{"compound": "Sr3In5", "space_group": "Cmcm", "method": "r2SCAN with spin–orbit coupling", "remark": "The undoped crystal's own electrons and holes change the coefficient by 10 μV/K or more up to 10²¹ per cm³ at 300 K, up to 10²¹ at 600 K and up to 10²¹ at 900 K, and the second set's often at heavier doping and lower temperature too. Those values hang on the overlap, and on giving electrons and holes the same relaxation time. r2SCAN can close a real gap. HSE06 gives these bands no gap", "thermopower S (undoped, T = 300 K) [uV/K]": 5}
{"compound": "Sr2Zn(OH)6", "space_group": "P21/c", "system": "holes", "method": "HSE06 with spin–orbit coupling", "highest power factor normalised by the relaxation time at 600 K [×10¹⁰ W/(m K² s)]": 10, "highest power factor normalised by the relaxation time at 900 K [×10¹⁰ W/(m K² s)]": 8.8}
{"compound": "single-layer Bi2Te3 in contact with Ni(111)", "method": "r2SCAN+rVV10 with HSE06 band edges", "remark": "this method failed a lab check: a barrier's change between two contacts, against spectra", "n-type Schottky barrier [eV]": -0.82, "p-type Schottky barrier [eV]": 1.258}
{"compound": "Ga2Se2S", "space_group": "Cc", "method": "r2SCAN", "one-dimensional rms displacement of Ga atoms at 298 K [Å]": 0.104, "one-dimensional rms displacement of Se atoms at 298 K [Å]": 0.100, "one-dimensional rms displacement of S atoms at 298 K [Å]": 0.123}
{"compound": "BaCuSeF", "space_group": "P4/nmm", "system": "with r2SCAN cell and atomic positions", "experiment": "band gap 3.0 eV (P4/nmm, 298 K, bulk, undoped)", "method": "G0W0@r2SCAN, plus r2SCAN's shift by spin-orbit coupling", "calculated E_gap [eV]": 2.86}
{"compound": "Si2(CN2)N2", "space_group": "Aea2", "system": "interstitial Ta", "method": "r2SCAN with HSE06 band edges", "remark": "further charges may be stable", "ε(4+/3+) − E_v [eV]": 0.05}
{"compound": "NaPb2IO6", "space_group": "P21/c", "method": "r2SCAN", "rms displacement u_rms of Na along [100] at T = 298 K [Å]": 0.103, "r.m.s. amplitude of vibration of sodium parallel to the b axis at 298 K [Å]": 0.111, "square root of the c-axis mean-square displacement (MSD) of Na at 298 K [Å]": 0.109, "rms displacement u_rms of Pb along [100] at T = 298 K [Å]": 0.117, "r.m.s. amplitude of vibration of lead parallel to the b axis at 298 K [Å]": 0.115, "square root of the c-axis mean-square displacement (MSD) of Pb at 298 K [Å]": 0.112}
{"compound": "Pd2AuSn2", "space_group": "P3m1", "system": "197Au Mössbauer spectrum", "method": "r2SCAN", "Mössbauer quadrupole splitting of gold [mm/s]": -1.72, "V_zz at the Au nucleus [×10²¹ V/m²]": -16.2, "electric field gradient asymmetry η at the gold nucleus": 0.00}
{"compound": "ScInIrO6", "space_group": "P-31c", "method": "r2SCAN", "V_zz at the Ir nucleus [×10²¹ V/m²]": 1.16, "electric field gradient asymmetry η at the iridium nucleus": 0.16, "Ir quadrupolar coupling magnitude [MHz]": 22.9, "highest zero-field quadrupole resonance frequency of the Ir nuclei [MHz]": 11.5}
{"compound": "SrIr4In2Ge4", "space_group": "I-42m", "method": "r2SCAN", "Ir quadrupolar coupling magnitude [MHz]": 317, "highest zero-field quadrupole resonance frequency of the Ir nuclei [MHz]": 159}
{"compound": "Pd6AuAs", "space_group": "C2/m", "system": "197Au Mössbauer spectrum", "method": "r2SCAN", "Mössbauer quadrupole splitting of gold [mm/s]": -0.65, "V_zz at the Au nucleus [×10²¹ V/m²]": -6.13, "electric field gradient asymmetry η at the gold nucleus": 0.04}
{"compound": "SnIrTe4", "space_group": "C2/m", "method": "r2SCAN+rVV10", "V_zz at the Ir nucleus [×10²¹ V/m²]": 7.27, "electric field gradient asymmetry η at the iridium nucleus": 0.32, "Ir quadrupolar coupling magnitude [MHz]": 144, "highest zero-field quadrupole resonance frequency of the Ir nuclei [MHz]": 72.9}